[SevenNet-l3i5 (machine-learned potential)] AuCu₃Sn₄ (P3̄m1, trigonal): C44 = 26.70 GPa
[HSEsol] HfTiO4 (P21212), (010) surface, 10.2 Å film: E_vac − E_VBM = 7.89 eV